Relaxed structures from a DFT study of C on Si's site at the C core of the basal 30° Shockley partial in SiC (P63mc)

They can include metastable forms and reference structures, such as a clean host or a free molecule. Learned potentials proposed many of the starting structures, and made any amorphous part.

The defect in the dipole's cell (C449Si447, charge +2), relaxed in r2SCAN:
896
Lattice="19.1785 -20.1684 -0.681 18.2296 20.1684 0.7312 0 0 12.3107" pbc="T T T"
C 20.703 -0.313 0.027
Si 17.142 0.313 0.038
Si 20.81 -2.202 0.144
C 15.398 -0.331 0.088
C 17.271 -17.957 0.18
Si 20.84 -17.333 0.19
C 20.889 -15.443 0.245
C 20.895 -5.354 0.248
Si 19.101 -4.729 0.233
C 19.049 -2.833 0.164
C 24.429 -2.803 0.199
Si 15.49 -2.218 0.195
Si 26.201 -2.151 0.218
C 15.553 -15.433 0.277
Si 19.117 -14.808 0.254
C 19.141 -12.913 0.287
C 24.503 -12.929 0.313
Si 15.588 -12.283 0.321
Si 20.927 -12.29 0.289
C 15.592 -10.401 0.324
C 20.932 -10.398 0.302
Si 17.37 -9.769 0.302
Si 22.714 -9.767 0.324
C 17.362 -7.877 0.286
C 22.705 -7.863 0.32
Si 15.582 -7.257 0.299
Si 20.916 -7.246 0.287
C 15.562 -5.373 0.273
Si 13.781 -4.753 0.312
Si 24.469 -4.705 0.285
C 13.744 -2.865 0.274
Si 10.292 -2.278 0.34
C 13.805 -12.9 0.361
C 10.258 -10.388 0.427
C 26.289 -10.409 0.383
Si 12.038 -9.769 0.375
Si 28.072 -9.778 0.448
C 12.034 -7.89 0.356
Si 10.254 -7.28 0.418
Si 26.284 -7.223 0.393
C 10.253 -5.411 0.422
C 26.278 -5.305 0.363
C 28.067 -7.86 0.472
Si 8.493 -4.766 0.495
Si 29.895 -4.707 0.533
C 8.516 -2.875 0.534
C 31.671 -5.351 0.587
C 29.935 -2.799 0.584
Si 5.005 -2.219 0.65
Si 8.736 0.265 0.612
C 3.224 -2.843 0.663
Si 31.754 -2.196 0.672
C 5.083 -0.326 0.749
C 31.875 -0.296 0.812
Si 3.333 0.312 0.774
Si 35.424 0.322 0.821
Si 30.15 0.355 0.882
C 3.429 2.202 0.871
Si 7.057 2.785 0.941
Si 33.748 2.85 0.948
C 8.855 2.123 1.002
C 30.202 2.248 1.011
C 7.094 4.681 0.997
Si 5.308 5.335 0.962
Si 7.115 7.851 1.039
Si 28.486 2.984 1.14
Si 10.701 5.276 1.12
Si 32.024 5.383 1.062
C 10.691 7.198 1.122
C 12.489 4.639 1.243
C 28.49 4.831 1.163
Si 26.709 5.431 1.246
C 26.708 7.301 1.235
Si 12.471 7.841 1.203
Si 28.487 7.913 1.173
C 12.464 9.746 1.213
Si 24.926 10.406 1.229
C 24.93 12.285 1.223
Si 12.473 12.916 1.242
C 24.998 2.255 1.333
Si 12.519 2.719 1.338
C 23.182 4.755 1.332
Si 16.075 5.347 1.33
Si 21.399 5.377 1.35
C 16.053 7.243 1.284
C 21.384 7.266 1.313
Si 17.826 7.876 1.306
Si 23.151 7.903 1.289
C 17.818 9.765 1.292
C 23.15 9.78 1.268
Si 14.248 10.383 1.259
Si 19.595 10.401 1.293
C 14.252 12.288 1.278
C 19.603 12.293 1.299
Si 17.827 12.914 1.306
Si 23.159 12.914 1.27
C 17.852 14.805 1.334
C 23.177 14.795 1.3
Si 16.082 15.436 1.33
Si 21.413 15.433 1.335
C 14.346 2.187 1.423
C 19.707 2.216 1.441
Si 17.914 2.838 1.435
Si 23.216 2.872 1.387
C 17.866 4.725 1.363
C 16.13 17.334 1.386
Si 17.925 17.963 1.408
C 12.573 -0.302 1.514
Si 25.066 0.361 1.472
C 18.001 19.859 1.484
C 18.058 -0.321 1.584
C 23.347 -0.298 1.555
Si 14.412 0.304 1.561
Si 19.802 0.322 1.551
C 19.932 -17.96 1.714
Si 18.172 -17.328 1.73
C 16.393 -2.844 1.734
C 21.729 -2.823 1.705
Si 18.147 -2.209 1.692
Si 23.495 -2.188 1.703
C 18.216 -15.439 1.787
Si 16.451 -14.802 1.817
Si 21.796 -14.816 1.794
C 21.819 -12.916 1.826
Si 18.254 -12.288 1.832
Si 23.608 -12.297 1.849
C 18.259 -10.4 1.839
Si 20.039 -9.768 1.839
C 14.694 -7.878 1.847
C 20.03 -7.871 1.827
Si 18.246 -7.251 1.818
C 18.224 -5.363 1.784
C 23.58 -5.336 1.825
Si 16.439 -4.736 1.794
Si 21.778 -4.721 1.781
C 27.205 -2.721 1.826
Si 12.811 -2.206 1.77
C 16.471 -12.911 1.851
Si 12.926 -12.268 1.912
C 12.928 -10.395 1.906
C 23.61 -10.398 1.869
Si 14.704 -9.767 1.866
Si 25.394 -9.768 1.913
C 25.387 -7.852 1.921
Si 12.914 -7.262 1.883
Si 23.596 -7.237 1.864
C 12.894 -5.378 1.865
Si 11.115 -4.754 1.943
Si 27.19 -4.667 1.906
Si 9.365 -9.769 1.976
C 9.363 -7.896 1.962
Si 7.592 -7.267 2.02
Si 28.966 -7.235 2.028
C 7.603 -5.39 2.04
C 28.975 -5.321 2.042
C 11.07 -2.832 1.953
Si 5.843 -4.744 2.104
Si 32.584 -4.729 2.149
Si 7.675 -2.247 2.117
Si 29.051 -2.17 2.124
C 5.884 -2.852 2.161
C 32.631 -2.827 2.209
Si 2.351 -2.208 2.212
C 7.842 -0.359 2.198
Si 34.436 -2.204 2.253
C 2.422 -0.313 2.289
C 34.525 -0.307 2.349
Si 0.67 0.319 2.308
Si 6.036 0.29 2.276
C 29.279 -0.293 2.418
Si 32.778 0.331 2.376
Si 27.644 0.554 2.362
C 6.129 2.176 2.446
Si 4.348 2.819 2.428
C 32.85 2.22 2.48
Si 31.109 2.873 2.547
C 4.396 4.712 2.485
Si 9.782 2.732 2.623
C 9.791 4.645 2.628
C 31.127 4.754 2.607
Si 8.003 5.306 2.56
C 8.009 7.218 2.585
C 27.624 2.372 2.707
Si 29.377 5.429 2.69
C 29.377 7.298 2.704
Si 9.794 7.84 2.651
C 9.788 9.749 2.677
Si 11.57 10.383 2.742
Si 25.852 2.932 2.832
C 25.829 4.795 2.805
Si 13.388 5.305 2.79
C 13.372 7.215 2.754
C 24.044 7.284 2.825
Si 15.151 7.858 2.809
Si 20.491 7.888 2.849
Si 25.816 7.911 2.781
C 15.142 9.754 2.805
C 20.486 9.772 2.831
C 25.816 9.78 2.761
Si 16.924 10.391 2.828
Si 22.261 10.407 2.811
C 11.569 12.296 2.767
C 16.931 12.289 2.84
C 22.268 12.293 2.811
Si 15.153 12.911 2.826
Si 20.495 12.917 2.838
C 11.601 2.135 2.895
C 22.36 2.23 2.947
C 15.19 4.708 2.867
C 20.528 4.736 2.901
Si 18.742 5.362 2.895
Si 24.05 5.405 2.852
C 18.721 7.255 2.852
C 15.178 14.806 2.854
C 20.517 14.803 2.868
Si 18.75 15.435 2.883
C 18.795 17.33 2.938
C 26.074 -0.245 3.043
C 17.036 2.205 2.981
Si 15.236 2.819 2.951
Si 20.571 2.85 2.964
C 15.374 -0.331 3.112
C 20.709 -0.311 3.115
Si 17.131 0.312 3.086
Si 22.45 0.339 3.071
C 19.05 -2.831 3.246
Si 20.813 -2.201 3.225
Si 11.756 0.259 3.229
C 17.272 -17.958 3.26
Si 20.84 -17.333 3.266
C 20.889 -15.442 3.322
Si 19.117 -14.808 3.332
C 15.559 -5.368 3.347
C 20.895 -5.352 3.327
Si 19.101 -4.728 3.313
C 13.731 -2.845 3.313
C 24.45 -2.788 3.273
Si 15.481 -2.215 3.253
Si 26.235 -2.136 3.295
C 15.554 -15.434 3.356
C 13.806 -12.901 3.439
C 19.141 -12.913 3.365
C 24.5 -12.924 3.391
Si 15.588 -12.283 3.398
Si 20.927 -12.29 3.367
C 15.592 -10.401 3.399
C 20.932 -10.398 3.38
Si 17.369 -9.768 3.379
Si 22.714 -9.766 3.402
C 12.034 -7.89 3.434
C 17.36 -7.875 3.362
C 22.705 -7.862 3.398
Si 15.58 -7.255 3.376
Si 20.916 -7.246 3.365
C 26.282 -5.303 3.436
Si 13.777 -4.744 3.377
Si 24.477 -4.698 3.36
C 10.257 -10.389 3.507
C 26.288 -10.406 3.461
Si 12.038 -9.769 3.451
Si 28.072 -9.777 3.526
C 28.067 -7.859 3.55
Si 10.254 -7.282 3.486
Si 26.285 -7.223 3.468
C 10.248 -5.413 3.491
Si 8.477 -4.786 3.584
Si 29.896 -4.715 3.612
C 8.475 -2.915 3.646
Si 10.227 -2.314 3.597
C 31.673 -5.354 3.665
C 3.223 -2.843 3.733
C 29.939 -2.811 3.668
Si 5.005 -2.219 3.718
Si 31.757 -2.197 3.755
C 5.088 -0.325 3.791
Si 3.334 0.312 3.831
Si 8.59 0.265 3.847
C 31.878 -0.298 3.905
Si 35.427 0.321 3.905
Si 30.153 0.36 3.939
C 3.429 2.202 3.945
Si 7.038 2.803 4.024
Si 33.749 2.849 4.026
Si 5.301 5.342 4.041
C 8.813 2.14 4.089
C 30.22 2.241 4.093
C 7.083 4.695 4.075
Si 32.025 5.382 4.14
Si 7.112 7.855 4.117
C 10.21 -0.507 4.152
Si 28.507 2.951 4.205
C 28.488 4.805 4.247
Si 10.699 5.293 4.197
C 10.691 7.208 4.2
C 12.501 4.682 4.328
Si 26.711 5.424 4.322
C 26.71 7.295 4.314
Si 12.473 7.842 4.28
Si 28.487 7.912 4.253
C 12.466 9.747 4.29
C 23.151 9.779 4.345
Si 14.249 10.384 4.337
Si 24.926 10.406 4.306
C 24.931 12.286 4.299
Si 12.474 12.914 4.32
Si 23.16 12.914 4.345
C 25.003 2.27 4.406
Si 12.533 2.79 4.422
C 17.863 4.724 4.44
C 23.183 4.756 4.408
Si 16.071 5.345 4.407
Si 21.399 5.378 4.427
C 16.051 7.242 4.361
C 21.385 7.267 4.391
Si 17.825 7.875 4.383
Si 23.152 7.902 4.366
C 17.817 9.764 4.37
Si 19.595 10.4 4.371
C 14.253 12.288 4.355
C 19.603 12.293 4.377
Si 17.828 12.914 4.384
C 17.852 14.804 4.413
C 23.177 14.795 4.372
Si 16.083 15.435 4.409
Si 21.412 15.433 4.41
Si 25.111 0.395 4.525
C 14.354 2.191 4.496
C 19.703 2.215 4.518
Si 17.909 2.835 4.512
Si 23.215 2.876 4.461
C 16.131 17.333 4.467
Si 17.926 17.962 4.488
C 23.391 -0.292 4.632
Si 19.789 0.322 4.628
C 18.003 19.858 4.568
C 12.832 -0.363 4.708
C 18.032 -0.318 4.66
Si 14.523 0.3 4.651
C 19.936 -17.961 4.792
Si 18.174 -17.329 4.809
C 16.376 -2.836 4.81
C 21.739 -2.817 4.782
Si 18.135 -2.207 4.768
Si 23.51 -2.186 4.779
C 18.217 -15.44 4.865
Si 16.452 -14.801 4.895
Si 21.792 -14.811 4.872
C 16.471 -12.91 4.929
C 21.817 -12.914 4.904
Si 18.254 -12.287 4.909
Si 23.607 -12.297 4.928
C 18.259 -10.399 4.917
C 23.61 -10.397 4.947
Si 14.708 -9.772 4.943
Si 20.038 -9.767 4.916
C 14.705 -7.89 4.925
C 20.028 -7.87 4.905
Si 18.243 -7.25 4.896
Si 23.597 -7.235 4.94
C 12.928 -5.41 4.941
C 18.219 -5.36 4.862
C 23.584 -5.333 4.9
Si 16.431 -4.732 4.872
Si 21.781 -4.718 4.858
C 27.198 -2.735 4.908
Si 12.867 -2.253 4.869
Si 12.926 -12.27 4.99
C 12.927 -10.395 4.983
Si 25.394 -9.767 4.991
C 9.366 -7.888 5.041
C 25.388 -7.851 4.998
Si 12.931 -7.278 4.96
Si 11.153 -4.833 5.017
Si 27.187 -4.677 4.983
C 11.165 -3.005 5.019
Si 9.366 -9.765 5.054
Si 7.589 -7.273 5.101
Si 28.966 -7.238 5.107
C 7.591 -5.403 5.125
C 28.973 -5.325 5.12
Si 5.83 -4.753 5.183
Si 32.584 -4.731 5.227
C 5.845 -2.868 5.242
Si 7.603 -2.249 5.199
Si 29.027 -2.187 5.187
C 32.632 -2.829 5.29
Si 2.359 -2.208 5.29
Si 34.437 -2.205 5.333
C 7.614 -0.356 5.301
C 2.441 -0.313 5.367
C 29.179 -0.279 5.427
C 34.523 -0.308 5.432
Si 0.68 0.317 5.388
Si 5.931 0.304 5.371
Si 32.778 0.332 5.452
C 6.102 2.189 5.525
Si 4.336 2.832 5.508
C 32.853 2.219 5.562
Si 31.116 2.875 5.623
C 4.389 4.721 5.564
Si 8.004 5.308 5.636
Si 27.618 0.54 5.741
Si 9.799 2.74 5.688
C 9.797 4.652 5.703
C 31.128 4.753 5.686
C 8.009 7.22 5.662
Si 9.794 7.843 5.73
C 27.602 2.336 5.775
Si 29.376 5.421 5.766
C 13.373 7.224 5.838
C 29.376 7.291 5.782
C 9.788 9.751 5.755
C 25.817 9.781 5.838
Si 11.571 10.383 5.82
C 11.57 12.295 5.845
C 10.243 -0.513 5.893
Si 25.828 2.937 5.918
C 15.188 4.71 5.95
C 25.828 4.793 5.885
Si 13.391 5.321 5.879
Si 24.047 5.406 5.93
C 18.721 7.255 5.93
C 24.044 7.284 5.903
Si 15.152 7.861 5.888
Si 20.491 7.888 5.927
Si 25.817 7.911 5.858
C 15.143 9.756 5.883
C 20.486 9.772 5.909
Si 16.924 10.392 5.906
Si 22.261 10.407 5.888
C 16.931 12.29 5.918
C 22.27 12.294 5.889
Si 15.153 12.91 5.904
Si 20.496 12.917 5.916
C 15.177 14.806 5.933
C 20.519 14.804 5.945
C 11.637 2.155 5.954
C 22.362 2.231 6.022
Si 15.23 2.822 6.033
Si 20.57 2.85 6.04
C 20.528 4.736 5.977
Si 18.741 5.362 5.971
Si 18.752 15.436 5.961
C 18.799 17.331 6.017
Si 22.458 0.341 6.144
C 17.032 2.207 6.063
C 15.382 -0.325 6.242
C 20.711 -0.31 6.184
C 26.064 -0.263 6.164
Si 11.864 0.27 6.186
Si 17.132 0.314 6.191
C 17.272 -17.958 6.339
Si 20.84 -17.332 6.346
C 19.049 -2.829 6.32
Si 15.483 -2.213 6.349
Si 20.813 -2.2 6.299
C 15.554 -15.434 6.434
C 20.889 -15.442 6.401
Si 19.118 -14.807 6.41
C 19.141 -12.912 6.443
Si 20.928 -12.29 6.445
C 17.36 -7.875 6.441
Si 20.916 -7.244 6.442
C 15.559 -5.369 6.428
C 20.895 -5.35 6.403
Si 19.1 -4.726 6.389
Si 24.474 -4.703 6.439
C 13.735 -2.853 6.428
C 24.448 -2.792 6.355
Si 26.232 -2.17 6.389
C 13.807 -12.902 6.517
C 24.502 -12.928 6.468
Si 15.588 -12.283 6.477
C 15.592 -10.4 6.479
C 20.932 -10.397 6.458
C 26.288 -10.407 6.54
Si 12.038 -9.767 6.531
Si 17.369 -9.768 6.457
Si 22.714 -9.765 6.479
C 12.034 -7.886 6.512
C 22.705 -7.861 6.475
Si 15.581 -7.255 6.455
Si 26.284 -7.226 6.547
C 26.28 -5.307 6.516
Si 13.778 -4.746 6.466
Si 10.25 -2.314 6.491
C 10.257 -10.389 6.583
Si 28.072 -9.778 6.605
C 28.067 -7.861 6.629
Si 10.254 -7.279 6.573
C 10.25 -5.409 6.577
C 31.669 -5.351 6.743
Si 8.48 -4.781 6.651
Si 29.892 -4.712 6.688
C 8.488 -2.904 6.69
C 29.926 -2.797 6.74
C 3.222 -2.844 6.819
Si 5.002 -2.22 6.806
Si 31.748 -2.2 6.828
Si 8.671 0.249 6.75
C 5.079 -0.327 6.908
Si 3.331 0.313 6.932
C 31.845 -0.298 6.968
Si 35.426 0.321 6.982
Si 30.129 0.376 7.022
C 3.428 2.203 7.027
C 8.849 2.115 7.146
Si 7.053 2.786 7.093
Si 33.75 2.85 7.106
Si 5.305 5.336 7.118
C 30.209 2.246 7.167
C 7.091 4.684 7.151
Si 32.025 5.382 7.218
Si 7.113 7.855 7.196
Si 28.5 2.946 7.301
C 28.478 4.795 7.321
Si 10.697 5.292 7.278
C 10.69 7.207 7.279
Si 28.487 7.912 7.329
C 12.496 4.68 7.414
Si 26.705 5.424 7.404
C 16.051 7.244 7.44
C 26.709 7.295 7.392
Si 12.472 7.843 7.362
Si 23.151 7.902 7.444
C 12.465 9.748 7.37
C 17.818 9.765 7.448
C 23.15 9.778 7.423
Si 14.248 10.384 7.415
Si 19.595 10.401 7.448
Si 24.926 10.405 7.385
C 14.252 12.289 7.433
C 24.93 12.283 7.379
Si 12.472 12.915 7.398
Si 23.159 12.912 7.425
C 24.996 2.267 7.49
Si 12.521 2.784 7.509
Si 23.207 2.877 7.542
C 17.864 4.725 7.518
C 23.181 4.757 7.486
Si 16.073 5.348 7.485
Si 21.397 5.379 7.504
C 21.384 7.267 7.468
Si 17.825 7.876 7.461
C 19.604 12.293 7.454
Si 17.828 12.914 7.461
C 17.852 14.805 7.491
C 23.176 14.793 7.456
Si 16.083 15.435 7.487
Si 21.412 15.432 7.491
C 16.131 17.333 7.546
Si 25.088 0.394 7.642
C 14.339 2.191 7.582
C 19.704 2.216 7.593
Si 17.911 2.837 7.589
Si 17.927 17.962 7.566
C 18.003 19.859 7.645
C 18.044 -0.319 7.742
C 23.376 -0.294 7.71
Si 19.794 0.322 7.705
Si 18.14 -2.207 7.848
Si 14.441 0.302 7.762
C 19.934 -17.96 7.871
Si 18.174 -17.327 7.887
C 18.217 -15.439 7.943
Si 21.796 -14.816 7.95
C 18.221 -5.36 7.939
Si 21.779 -4.72 7.936
C 16.384 -2.838 7.893
C 21.735 -2.818 7.859
Si 23.504 -2.188 7.86
C 12.66 -0.345 7.861
Si 16.453 -14.801 7.973
C 16.472 -12.911 8.006
C 21.82 -12.917 7.982
Si 18.255 -12.287 7.987
Si 23.608 -12.298 8.005
C 18.259 -10.399 7.994
C 23.61 -10.398 8.025
Si 14.703 -9.766 8.021
Si 20.039 -9.767 7.994
C 14.693 -7.876 8.003
C 20.029 -7.87 7.982
Si 12.914 -7.256 8.04
Si 18.245 -7.249 7.973
Si 23.596 -7.237 8.018
C 12.895 -5.367 8.025
C 23.582 -5.335 7.978
Si 16.434 -4.732 7.951
C 27.191 -2.742 7.993
Si 12.822 -2.224 7.964
Si 12.925 -12.27 8.066
C 12.926 -10.396 8.06
Si 9.364 -9.768 8.131
Si 25.394 -9.769 8.07
C 9.363 -7.896 8.118
C 25.387 -7.853 8.076
Si 11.112 -4.75 8.1
Si 27.184 -4.683 8.065
C 11.065 -2.825 8.107
Si 7.591 -7.27 8.178
Si 28.966 -7.237 8.185
C 7.601 -5.397 8.201
C 28.972 -5.322 8.199
Si 5.841 -4.747 8.26
Si 32.581 -4.728 8.305
C 5.881 -2.854 8.319
Si 7.672 -2.257 8.273
Si 29.017 -2.188 8.271
C 32.625 -2.824 8.366
Si 2.354 -2.208 8.369
Si 34.432 -2.204 8.409
C 7.842 -0.369 8.36
C 2.426 -0.313 8.45
Si 6.038 0.287 8.437
C 29.15 -0.273 8.506
C 34.509 -0.306 8.504
Si 0.674 0.319 8.467
Si 32.758 0.334 8.531
C 6.13 2.173 8.601
C 32.844 2.22 8.638
Si 4.35 2.818 8.583
C 4.397 4.712 8.641
Si 31.107 2.875 8.711
Si 8.003 5.304 8.714
C 8.009 7.217 8.739
Si 9.781 2.724 8.775
C 9.792 4.641 8.781
C 31.125 4.753 8.762
Si 29.372 5.419 8.846
Si 9.794 7.839 8.809
C 9.788 9.749 8.834
Si 27.603 0.541 8.914
C 27.592 2.336 8.865
C 13.374 7.218 8.919
C 29.374 7.29 8.856
Si 25.815 7.911 8.936
C 25.816 9.78 8.915
Si 11.57 10.383 8.899
C 11.569 12.296 8.923
C 11.604 2.136 9.048
Si 25.818 2.937 9.009
C 15.191 4.71 9.026
C 25.824 4.793 8.965
Si 13.391 5.311 8.961
Si 18.741 5.363 9.05
Si 24.044 5.407 9.01
C 18.721 7.255 9.007
C 24.043 7.285 8.981
Si 15.152 7.86 8.967
Si 20.491 7.888 9.005
C 15.142 9.755 8.961
C 20.486 9.772 8.986
Si 16.924 10.392 8.984
Si 22.261 10.407 8.967
C 16.93 12.29 8.995
C 22.269 12.293 8.967
Si 15.152 12.911 8.982
Si 20.496 12.917 8.994
C 15.175 14.807 9.01
C 20.518 14.803 9.024
Si 18.751 15.435 9.039
C 17.036 2.206 9.138
C 22.355 2.231 9.1
Si 15.237 2.823 9.11
Si 20.567 2.851 9.118
C 20.527 4.737 9.055
C 18.797 17.33 9.095
C 26.036 -0.268 9.238
Si 22.441 0.339 9.223
C 15.364 -0.328 9.314
C 20.701 -0.312 9.258
Si 17.126 0.313 9.261
C 17.27 -17.957 9.414
Si 20.843 -17.334 9.422
C 19.048 -2.832 9.399
C 24.442 -2.795 9.434
Si 15.48 -2.213 9.423
Si 20.81 -2.201 9.377
C 15.553 -15.433 9.51
C 20.891 -15.443 9.478
Si 19.119 -14.808 9.487
C 19.142 -12.913 9.521
C 24.502 -12.927 9.546
Si 20.928 -12.29 9.522
C 20.932 -10.398 9.535
Si 17.369 -9.768 9.534
C 17.359 -7.875 9.517
Si 15.579 -7.253 9.532
Si 20.916 -7.246 9.519
C 15.556 -5.366 9.504
C 20.895 -5.352 9.48
Si 13.774 -4.74 9.548
Si 19.1 -4.728 9.467
Si 24.472 -4.704 9.519
C 13.727 -2.836 9.504
Si 26.223 -2.167 9.474
Si 11.781 0.269 9.473
C 13.806 -12.901 9.593
Si 15.588 -12.283 9.553
C 15.592 -10.401 9.553
C 26.289 -10.41 9.618
Si 12.037 -9.768 9.606
Si 22.714 -9.767 9.557
C 12.034 -7.889 9.588
C 22.705 -7.863 9.552
Si 10.254 -7.28 9.641
Si 26.283 -7.226 9.626
C 10.25 -5.411 9.648
C 26.278 -5.308 9.596
C 10.257 -10.388 9.66
Si 28.072 -9.779 9.683
C 28.067 -7.861 9.706
Si 8.481 -4.783 9.74
C 31.667 -5.348 9.821
Si 29.89 -4.706 9.769
C 8.483 -2.909 9.802
C 29.919 -2.789 9.822
Si 10.238 -2.302 9.76
C 3.227 -2.842 9.891
Si 5.01 -2.22 9.877
Si 31.741 -2.196 9.908
C 5.104 -0.327 9.958
C 31.829 -0.293 10.049
Si 3.344 0.311 9.992
Si 8.619 0.259 10.007
Si 35.423 0.322 10.056
Si 30.102 0.379 10.142
C 3.434 2.2 10.102
C 8.817 2.13 10.241
C 30.197 2.253 10.248
Si 7.043 2.797 10.179
Si 33.747 2.851 10.182
C 7.087 4.689 10.23
Si 5.305 5.338 10.197
C 10.252 -0.49 10.345
Si 32.024 5.383 10.296
Si 7.115 7.85 10.274
Si 28.479 2.952 10.403
C 28.479 4.805 10.397
Si 10.704 5.277 10.354
C 10.692 7.198 10.356
Si 12.472 7.841 10.439
Si 28.486 7.913 10.405
C 12.465 9.746 10.447
C 12.499 4.654 10.496
Si 26.705 5.428 10.484
C 16.052 7.243 10.517
C 21.383 7.267 10.546
C 26.708 7.298 10.469
Si 17.826 7.876 10.539
Si 23.15 7.904 10.522
C 17.817 9.765 10.525
C 23.15 9.78 10.501
Si 14.247 10.384 10.493
Si 19.595 10.401 10.526
Si 24.926 10.407 10.462
C 14.251 12.289 10.511
C 19.603 12.293 10.532
C 24.931 12.287 10.457
Si 12.471 12.917 10.476
Si 17.827 12.914 10.539
Si 23.16 12.914 10.502
C 23.178 14.796 10.53
C 24.986 2.26 10.568
Si 12.538 2.744 10.594
Si 23.207 2.875 10.62
C 17.865 4.725 10.596
C 23.179 4.757 10.564
Si 16.074 5.347 10.564
Si 21.397 5.379 10.582
C 17.852 14.805 10.568
Si 16.082 15.435 10.564
Si 21.414 15.433 10.566
C 16.13 17.333 10.621
Si 17.925 17.963 10.643
Si 25.065 0.374 10.723
C 14.364 2.193 10.655
C 19.703 2.215 10.673
Si 17.91 2.836 10.668
C 18 19.859 10.721
C 18.039 -0.32 10.817
C 23.345 -0.294 10.772
Si 19.791 0.321 10.781
C 19.936 -17.961 10.946
C 21.729 -2.822 10.935
Si 18.139 -2.209 10.925
Si 23.493 -2.185 10.936
Si 14.494 0.31 10.862
Si 18.174 -17.328 10.963
C 18.217 -15.439 11.02
Si 21.794 -14.813 11.028
C 18.221 -5.362 11.017
Si 16.433 -4.734 11.028
Si 21.778 -4.722 11.013
C 16.381 -2.84 10.969
Si 16.452 -14.801 11.05
C 16.471 -12.91 11.084
C 21.819 -12.915 11.06
Si 12.926 -12.267 11.143
Si 18.254 -12.287 11.064
Si 23.608 -12.298 11.083
C 12.928 -10.394 11.138
C 18.259 -10.4 11.071
C 23.61 -10.399 11.103
Si 14.708 -9.772 11.099
Si 20.038 -9.768 11.071
Si 25.394 -9.769 11.147
C 14.705 -7.89 11.08
C 20.028 -7.871 11.059
Si 12.93 -7.281 11.116
Si 18.244 -7.251 11.051
Si 23.595 -7.238 11.096
C 12.926 -5.415 11.101
C 23.58 -5.338 11.056
Si 27.185 -4.677 11.144
C 27.19 -2.74 11.068
Si 12.855 -2.23 11.065
C 12.752 -0.297 11.063
Si 9.366 -9.765 11.209
C 9.367 -7.887 11.196
C 25.387 -7.853 11.154
Si 11.154 -4.832 11.176
C 11.167 -3.006 11.18
Si 7.591 -7.269 11.258
Si 28.966 -7.236 11.262
C 7.597 -5.395 11.283
C 28.972 -5.322 11.276
Si 5.834 -4.75 11.34
Si 32.583 -4.727 11.381
C 5.856 -2.865 11.401
C 32.629 -2.825 11.439
Si 2.36 -2.208 11.445
Si 7.618 -2.244 11.357
Si 29.015 -2.161 11.363
Si 34.433 -2.204 11.483
C 7.666 -0.357 11.478
C 2.442 -0.313 11.522
Si 0.68 0.318 11.541
Si 5.963 0.3 11.536
C 29.141 -0.258 11.629
C 34.515 -0.306 11.575
Si 32.769 0.336 11.604
C 6.112 2.186 11.683
C 32.845 2.222 11.712
Si 4.342 2.828 11.664
C 4.392 4.717 11.719
Si 9.822 2.681 11.843
Si 31.105 2.876 11.788
C 31.126 4.756 11.839
Si 8.014 5.289 11.792
C 8.015 7.208 11.817
C 27.585 2.376 11.937
C 9.816 4.615 11.859
Si 29.375 5.43 11.919
C 29.376 7.299 11.931
Si 9.796 7.836 11.885
C 9.788 9.747 11.911
C 25.819 4.801 12.041
Si 13.389 5.307 12.036
C 13.373 7.215 11.994
Si 15.151 7.858 12.044
Si 25.815 7.914 12.014
C 15.142 9.754 12.038
C 25.817 9.783 11.993
Si 11.57 10.383 11.976
Si 22.261 10.408 12.044
C 11.569 12.296 12
C 22.269 12.295 12.045
C 10.432 -0.421 12.056
C 11.67 1.951 12.122
Si 25.828 2.941 12.072
C 15.192 4.711 12.106
C 20.528 4.737 12.133
Si 18.742 5.362 12.127
Si 24.044 5.409 12.087
C 18.722 7.255 12.085
C 24.042 7.288 12.059
Si 20.491 7.888 12.082
C 20.486 9.772 12.064
Si 16.924 10.391 12.061
C 16.93 12.29 12.073
Si 15.152 12.911 12.059
Si 20.496 12.917 12.071
C 15.176 14.807 12.087
C 20.519 14.804 12.101
Si 18.752 15.436 12.116
C 25.944 -0.286 12.244
C 17.037 2.206 12.22
C 22.357 2.23 12.18
Si 15.236 2.825 12.191
Si 20.57 2.85 12.197
C 18.799 17.332 12.171
C 11.854 0.236 12.287
Si 22.442 0.337 12.297
Si 27.579 0.558 12.293
